Simulation summary

CH₃Br [Cmc2₁] was studied in r2SCAN+D3(BJ), where its frequency of the lowest Γ-point optical mode (negative values denote imaginary frequencies) equals 48.95 cm-1.
Within PET-OMat-S (machine-learned potential), Sn₄Ge₂S₃Te₃ [P3m1] is found to have a frequency of the lowest Γ-point optical mode (negative values denote imaginary frequencies) of -48.48 cm-1.
Within MEAM (force field), Co₃Fe₃Mn₂ [R-3m] is found to have a frequency of the lowest Γ-point optical mode (negative values denote imaginary frequencies) of 41.43 cm-1.
MnCo2Ni [P4/mmm] was studied in LDA (remark: not the ground state; doubtful), where its frequency of the lowest Γ-point optical mode (negative values denote imaginary frequencies) equals 181.4 cm-1.
Si₂CAs₄ [Aea2] was studied in PET-OMat-S (machine-learned potential), where its frequency of the lowest Γ-point optical mode (negative values denote imaginary frequencies) equals 41.02 cm-1.
ScSbSeTe₂ [R3m] was studied in rVV10, where its frequency of the lowest Γ-point optical mode (negative values denote imaginary frequencies) equals 20.95 cm-1.
Sc4AgNi2Zn [R-3m] was studied in PBEsol, where its frequency of the lowest Γ-point optical mode (negative values denote imaginary frequencies) equals 65.41 cm-1.
Within PBEsol, Ga6N4PAs [P3m1] is found to have a frequency of the lowest Γ-point optical mode (negative values denote imaginary frequencies) of 43.85 cm-1.
HfIn₂MgO₆ [R-3] was studied in PBEsol, where its frequency of the lowest Γ-point optical mode (negative values denote imaginary frequencies) equals 123.9 cm-1, its orientationally averaged electronic relative permittivity ε_r,∞ equals 4.394, its static refractive index n(0) averaged over directions equals 2.096 and its birefringence (n_e − n_o) equals 0.012.
Within rVV10, C₂₄H₁₄N₂O₂Se₂ [P2₁/c] is found to have a frequency of the lowest Γ-point optical mode (negative values denote imaginary frequencies) of 21.65 cm-1.
Ni₈Nb [I4/mmm] was studied in SevenNet-0 (machine-learned potential), where its frequency of the lowest Γ-point optical mode (negative values denote imaginary frequencies) equals 133.7 cm-1.
V5Al [C2/m] was studied in PET-OMat-S (machine-learned potential), where its frequency of the lowest Γ-point optical mode (negative values denote imaginary frequencies) equals 140.8 cm-1.
Within PBEsol, Sn₆AgCo [R-3] is found to have a frequency of the lowest Γ-point optical mode (negative values denote imaginary frequencies) of 31.65 cm-1.
LaSF [P4/nmm] (+1% biaxial strain in the (001) plane) was studied in PBEsol, where its frequency of the lowest Γ-point optical mode (negative values denote imaginary frequencies) equals 89.33 cm-1, its orientationally averaged electronic relative permittivity ε_r,∞ equals 5.778 and its static refractive index n(0) averaged over directions equals 2.404. Experiment gives unstrained LaSF (P4/nmm) a refractive index of 2.06 (at 589 nm, middle principal value).
Within PET-OMAD-S (machine-learned potential), In₂Ta₅C₃ [R-3m] is found to have a frequency of the lowest Γ-point optical mode (negative values denote imaginary frequencies) of 44.46 cm-1.
Within SevenNet-0 (machine-learned potential), Ir₄VSc₃ [R-3m] is found to have a frequency of the lowest Γ-point optical mode (negative values denote imaginary frequencies) of 46.78 cm-1.